Calculated properties

A Sn atom (in C6H18N3Sn; bonded to 3 N) of the adsorbed product of the step Sn(NMe2)4 → Sn(NMe2)3* + NMe2* on clean TiN(100) surface (adsorbed at an areal density of 0.86/nm²) was studied in RPBE ΔSCF on r2SCAN+rVV10 geometries (remark: not checked against measurements; the product may have lower forms), where its core-level Sn 3d5/2 binding-energy shift (relative to Sn bonded to 4 N in gaseous Sn(NMe2)4, after adding the adsorbate-free surface's work function) equals -2.04 eV. Ir(CH2CHCH2)(CO)3* dissociation into Ir(CO)3* and CH2CHCH2* on Ir(111) with 5.6 preadsorbed CO per nm² (1.61 nm² of surface per periodic cell) was studied in harmonic transition-state theory on RPBE//rev-vdW-DF2 (remark: a bond is so stretched that an adsorbate may be little more than its pieces; a ligand is bound by another atom than usual; an adsorbed state may be short-lived; the barrier may be far too high, as the path may not begin at the reactant's lowest pose; may be too fast, as any rise to the separated fragments isn't counted), where its log10 of the forward rate constant in s⁻¹ at 200 °C equals -2.2, its log10 of the forward rate constant in s⁻¹ at 300 °C equals 0.5 and its log10 of the forward rate constant in s⁻¹ at 400 °C equals 2.3. Within HSE06-D3(BJ) on r2SCAN+rVV10 geometries, monolayer MgBr2 sliding on monolayer HfSe2 from the antiparallel AbC AcB to the antiparallel AbC BaC configuration (registry given bottom first, anions in caps, strained to a shared lattice constant a) (remark: not checked against measurements) is found to have an electrostatic potential step change (top − bottom, in vacuum) of -29.3 mV and a reversible 2D polarisation P_⊥ (half the absolute change in perpendicular dipole moment per unit area) of 0.130 pC/m. Within r²SCAN, 1.56 at.% V-substituted Ge (Fd-3m, impurity density 6.8×10²⁰ cm⁻³) (periodically doped with neutral impurities, r2SCAN cell parameters from before doping, excluding SOC, CB edge read at the L point) (remark: the same calculation in HSE06 missed its lab check) is found to have a shift of the absorption edge to higher energy of 0.668 eV, an optical effective mass of the valence-band holes of 0.366 m_e and an unscreened plasma energy ħω_p of 1.60 eV. Within r2SCAN on HSE06 geometries, titanium incorporated on the aluminum sublattice next to yttrium incorporated on the aluminum sublattice in wurtzite aluminum nitride [P63mc, no. 186] (charge -1, spin 1, about Cs symmetry, nucleus: Al with 4 N at 1.81 to 1.92 Å, 3.32 Å from the atom with the most spin, mean of 2 alike) (remark: the sign means little, as η is near 1) is found to have a ²⁷Al C_Q of 5.74 MHz. Within r²SCAN, a free-standing 1.14 nm thick (110) film of WSi2 [I4/mmm] (5 atomic layers, with 5.6 O atoms/nm² adsorbed in an ordered layer on the top face, 300 K, current along [1-1-1]) (remark: not checked against measurements) is found to have a G_ball/W (ΔE_F = -0.2 eV) of 6.25 G₀/nm, a G_ball/W (ΔE_F = -0.1 eV) of 5.48 G₀/nm, a G_ball/W (ΔE_F = +0.1 eV) of 4.50 G₀/nm and a G_ball/W (ΔE_F = +0.2 eV) of 3.72 G₀/nm. the decomposition of surface-bound HCOOH to surface-bound COOH and H on Rh(211) with 5.6 coadsorbed Cl atoms per nm² (1.07 nm² of surface per periodic cell) was studied in harmonic transition-state theory on r2SCAN+rVV10//rev-vdW-DF2 (remark: the same calculation in rev-vdW-DF2 missed its lab check on clean surfaces' barriers; the barrier may be too high, as the path starts above the reactants' lowest state; any barrier to entering the layer is left out; the slab's lower magnetic state isn't used), where its log₁₀ of the reaction probability per gas-surface collision at 300 °C, without blocking by the layer equals -2.6. Within r2SCAN molecular dynamics, the recoil ejection of Si from the surface of bare β-Si3N4(10-10) (Si sitting 0.55 Å below the top atom, 4-fold coordinated to substrate N, kicked straight out along the normal, lateral cell area 1.32 nm², 0 K) (remark: not checked against measurements) is found to have an estimated outward kinetic energy of the ejected Si atom after a recoil of 15.5 eV of 0.87 eV and an estimated outward kinetic energy of the ejected Si atom after a recoil of 19.14 eV of 4.58 eV. Within r2SCAN molecular dynamics, one impact of a neutral 50 eV Ar atom on clean Mo(110) (impact along the surface normal, aimed at 0.1 Å from the centre of the broadest gap between the top-lying atoms, b = 1.56 Å and b = 1.72 Å relative to two top Mo atoms, slab at 0 K, at the peak of the force on the projectile) (remark: one trajectory, not a mean) is found to have a force F exerted on the projectile of 71.4 eV/Å, a projectile distance to the closest molybdenum atom of 1.47 angstrom, a projectile position along the inward surface normal, with the highest host atom as zero of 0.89 angstrom and a projectile kinetic energy of 3.46 eV. Within PBEsol, Ni solute at the Σ5(310)[001] STGB in fcc Al (1.01 nm² per solute atom) (remark: only its sign in r2SCAN was checked against measurements; may depend on the cell's size) is found to have a change in Griffith work of interfacial separation per solute atom (Rice-Wang, negative if embrittling), solute kept at the site where cleavage finds it of 0.76 eV. A manganese interstitial in HZO [Cmmm, no. 65] was studied in r²SCAN, where its manganese Bader net charge at a total defect charge of +4 equals 1.94 e, its manganese Bader net charge at a total defect charge of +3 equals 1.73 e, its manganese Bader net charge at a total defect charge of +2 equals 1.43 e, its manganese Bader net charge at a total defect charge of +1 equals 1.13 e and its manganese Bader net charge at a total defect charge of -3 equals -0.16 e. Within DD-r2SCAN, boron incorporated on the silicon sublattice next to phosphorus incorporated on the silicon sublattice in low quartz (silica) (overall spin moment 1 μB when the defect charge is +1, 0 μB when it is 0, metastable arrangement when it is 0) (remark: such values missed their lab check) is found to have a vertical luminescence energy for conduction-band electron capture, initial defect charge +1 of 4.82 eV, a vertical optical ionization energy, electron to the conduction band, initial charge state 0 of 9.75 eV, an E_em^vert (h⁺ capture, initial q = 0) of 0.83 eV and an E_abs for hole photoemission to the valence band from q = +1 (vertical) of 5.77 eV. An O atom (bonded to 3 Hf at 2.03 to 2.27 Å and 1 La at 2.28 Å; bonded to the added La; 3.4 Å into the amorphous HfO2 from the electrode's outer plane) at La on Hf's site (2.7 Å into the amorphous HfO2 from the electrode's outer plane) in a stack of Ti3AlC(001)/amorphous HfO2/Ti3AlC(001) was studied in LAK ΔSCF on r2SCAN geometries (remark: atoms' shifts narrowly missed their lab check; one small model of the interface; the stack's own moments are left out), where its E_B(O 1s, with defect) − E_B(O 1s, same atom without defect) equals -0.26 eV. Niobium incorporated on the tin sublattice next to zinc incorporated on the tin sublattice in rutile tin dioxide (charge +1, spin 1, about C1 symmetry, nucleus: Nb with 6 O at 1.83 to 2.10 Å, part of the defect, 4.89 Å from the atom with the most spin) was studied in PBEsol on HSE06 geometries (remark: not a gapped ground state in this method), where its N↑ − N↓ in the atom's Voronoi cell equals -0.003 electrons. Within transition-state theory with Eckart tunneling on PW6B95-D3(BJ)//ωB97X-D3(BJ), the gas-phase protolysis SiHF3 + H2 → SiH2F2 + HF (remark: the same calculation in ωB97M-V missed its lab check on rates) is found to have a log10 k at 100 °C (high-pressure limit, k in cm³ molecule⁻¹ s⁻¹) of -46.9, a log10 k at 200 °C (high-pressure limit, k in cm³ molecule⁻¹ s⁻¹) of -39.4, a log10 k at 300 °C (high-pressure limit, k in cm³ molecule⁻¹ s⁻¹) of -34.5 and a log10 k at 400 °C (high-pressure limit, k in cm³ molecule⁻¹ s⁻¹) of -31.1. Sn migration by the vacancy mechanism in RuTi [Pm-3m] (on Ru's site, paired with a vacancy of Ru) was studied in r²SCAN (remark: a structure wasn't relaxed in its final electronic state), where its QTAIM (Bader) net atomic charge of Sn at the saddle point equals -0.84 e, its magnetic moment of Sn at the transition state equals 0 Bohr magnetons, its transition-state relaxation volume equals 9.4 Å3, its shortest Sn-Ti interatomic distance at the saddle point equals 2.75 angstrom and its shortest Sn-Ru interatomic distance at the saddle point equals 2.99 angstrom. the aqueous oxidation of the Ge-Ge bond of GeH-Ge at a corner of a ten-atom cage cut from germanium and capped with H, as on a (111) face (a cluster model of germanium) by H2O2 (one-step oxidation, [etchant] = 1 M, 3 extra explicit H2O) was studied in ωB97M-V/C-PCM//B3LYP-D4 (remark: this method missed its lab check; B3LYP-D4 and ωB97M-V disagree, so the saddle may be misplaced; probably too high, as this functional overestimates saddles with a long O-O bond; ωB97M-V's barriers for Ge and SiGe are far above those from measured etch rates), where its Gibbs energy of activation at 25 °C taken as the largest increase from the reactants or any preceding minimum equals 179.2 kJ mol⁻¹ and its log10 of the reaction rate per bond in 1/s from the Eyring equation at 25 °C with 1 M etchant equals -18.6. Within HSE06, rhenium incorporated on the zinc sublattice in wurtzite zinc oxide (charge +3, spin 1, about C3v symmetry, nucleus: O with 3 Zn at 1.98 to 1.99 Å and 1 Re at 2.10 Å, 2.1 Å from the atom with the most spin) is found to have a ¹⁷O principal hyperfine coupling constant (smallest in magnitude) of 0.55 MHz, a ¹⁷O principal hyperfine coupling constant (middle by magnitude) of 0.55 MHz, a largest-magnitude principal value of the ¹⁷O hyperfine tensor of 5.99 MHz and a core spin-polarisation contribution to A_iso(¹⁷O) of 0.27 MHz. a normal Hf-O bond in the near-interface region of HfO2 on GaN(0001) (1.4 Å into the amorphous HfO2 from interface 1, the Ga face, (0001), of GaN against HfO2, total charge 0, reaction: among the atoms of Hf-O + H2, a step that breaks H-H and forms O-H, Hf-H and Hf-H) was studied in HISS (remark: one path at one site in one model; not checked against measurements), where its E_FS − E_IS equals -0.07 eV. Within PBEsol, the band of the O-H stretch of OH bonded to Ga and In (one mode per cell) at the reacting site after the step O-H* + O-HfCl3* → (O)2HfCl2* + HCl (earlier: HfCl4 binds at O-H and loses Cl as HCl) on amorphous InGaZnO4 with 6.9 OH per nm² (1.2 nm² cell) (remark: one small patch, and a learned potential made the glass; the product may have lower forms) is found to have a ⟨d⟩ of the stretching bonds of 0.974 angstrom. Cadmium diffusion by exchange with a vacancy in cubic trinickel silicide [Pm-3m, no. 221] (substituting for Ni, as a complex with a vacant Ni site) was studied in PBEsol on r2SCAN geometries (remark: not checked against measurements; an upper bound; activation energies built on it missed their lab check), where its migration barrier in all three dimensions equals 1.27 eV and its peak energy of the highest impurity–vacancy exchange step, measured from the most strongly bound impurity–vacancy pair equals 0.36 eV. Within rev-vdW-DF2, an ordered monolayer of the alcohol C4H10O (R-OH → RO* + H*, R = butyl, H* on a surface anion) on pristine RuO2(110) (surface density 5.1 molecules per nm², 2 in each cell) (remark: not checked against measurements; r2SCAN+rVV10's magnetism here may be an artefact) is found to have a substrate workfunction (WF) before SAM deposition of 5.68 eV. Within LAK ΔSCF on r2SCAN geometries, an O atom (bonded to 1 H at 0.98 Å, 1 Ti at 2.18 Å and 2 Zr at 2.32 to 2.50 Å; bonded to the added H; 2.0 Å into the amorphous ZrO2 from the electrode's outer plane) at interstitial H (2.0 Å into the amorphous ZrO2 from the electrode's outer plane) in a stack of a-ZrO2 between two TiN(001) contacts (5.2 extra O/nm²) (remark: atoms' shifts narrowly missed their lab check; one small model of the interface; the oxide's binding energies are probably too high) is found to have a Fermi-level-referenced O 1s binding energy (calibrated with one measured line) of 531.93 eV. an extra O atom in amorphous Ta50C25N25 (mean over cells, no tunneling) was studied in r2SCAN + harmonic transition-state theory (remark: not checked against measurements; a saddle's energy may be too low, if the glass itself settled; a most stable site has a host atom moved to another place, and a lower one may have been missed; mostly host atoms move at a saddle, so the prefactor is poor; for H in metallic glasses such barriers are mostly above the measured ones; a learned potential made the glass; may be off by several orders of magnitude), where its log₁₀[D(25 °C)/(m²/s)] equals -50.3, its log₁₀[D(100 °C)/(m²/s)] equals -41.5 and its log₁₀[D(400 °C)/(m²/s)] equals -25.9. a free-standing (210) slab of antipolar orthorhombic (Pbca) ZrO2 with 12 cation layers (Miller indices referred to a 10.1 × 5.3 × 5.1 Å cell, clean surface) was studied in r2SCAN+rVV10 (remark: the same calculation in HSE06 missed its lab check; the k-mesh can miss a band edge), where its depth of the bulk valence band maximum below the average of the two surface vacuum levels equals 6.26 eV. SiCl4* → SiCl3* + Cl* on Si-terminated TaSi2(10-12) with 7.9 Cl nm⁻² preadsorbed (1.53 nm² of surface per periodic cell) was studied in r2SCAN+rVV10//rev-vdW-DF2 (remark: the same calculation in rev-vdW-DF2 missed its lab check on clean surfaces' barriers; the layer has a lower arrangement that the search missed; the barrier may be too high, as the path starts above the reactants' lowest state; the surface itself rearranges; counts from the reactant's rearranged layer; the top may be too high, as its layer is in a higher form than the reactant's; may include a further rebuilding of the surface; DFT didn't follow the whole path), where its E_a,app (from the gas-phase reactant) equals 2.11 eV and its ΔE_a,app (covered − clean), with gas-phase reference states equals 1.96 eV. Within r²SCAN, Al_Hf in an amorphous HfO2/amorphous SiO2 stack between TiN(001) electrodes with 1.7 excess O per nm² (9.3 Å from the electrode's outer plane at interface 1 (with the amorphous HfO2) and 2.9 Å from the boundary between the oxides, in the amorphous HfO2, at a site bonded to 7 O, 8.6×10¹³ per cm²) (remark: one site in one model; the charge is unsure) is found to have a stable charge state for E_F at the electrode Fermi level of -1 e. gaseous WMe (name: methyltungsten) was studied in binary-encounter-Bethe (BEB) theory on G0W0 levels//ωB97X-D3(BJ) (remark: not checked against measurements), where its total ionisation cross section σ_ion for 8 eV electrons equals 0.151 Å², its total ionisation cross section σ_ion for 10 eV electrons equals 1.27 Å², its total ionisation cross section σ_ion for 12 eV electrons equals 2.55 Å², its total ionisation cross section σ_ion for 15 eV electrons equals 4.38 Å², its total ionisation cross section σ_ion for 20 eV electrons equals 6.88 Å² and its total ionisation cross section σ_ion for 30 eV electrons equals 9.66 Å². Al substituting for Hf at the (100) twin boundary in monoclinic HfO2 (charge -1, one solute atom per 1.10 nm²) was studied in PBEsol (remark: not checked against measurements; no finite-size charge correction), where its E_seg,min (from a substitutional site in bulk HfO2, negative if bound) equals -0.04 eV. Within r2SCAN+rVV10, anatase-phase TiO2 in which 1 La and 1 V replace Ti atoms in a cell of 16 formula units (minimum-energy configuration among those examined, symmetry P1, at zero applied stress) (remark: not checked against measurements) is found to have a calculated bandgap of 2.22 eV. a bilayer of GaSe-type Ga2SeTe (Se-Ga-Ga-Te from the bottom) on SnSe2 in AbC BaaB stacking (registry given bottom first, anions in caps, strained to a shared lattice constant a) was studied in LDA (remark: not checked against measurements; rough, as the gap is nearly or fully closed), where its valence-band maximum (VBM) vs. vacuum above the slab equals -5.001 eV and its CBM vs. vacuum (top surface) equals -5.004 eV. A surface Ti atom (bonded to 5 O, and to N of the adsorbate; 1.5 Å below the adsorbate-free surface's top heavy atom) beside intact adsorbed NEt3 on hydroxylated (001) face of anatase-phase TiO2 bearing 4.7 terminal OH groups per square nanometer (adsorbed at an areal density of 0.78/nm²) was studied in HSE06 ΔSCF on r2SCAN+rVV10 geometries (remark: the real surface's full reconstruction is left out; at best metastable, as a reacted form is lower; less sure for a transition metal in a compound), where its binding energy offset of the titanium 2p3/2 photoemission peak from the substrate's own peak equals -0.22 eV.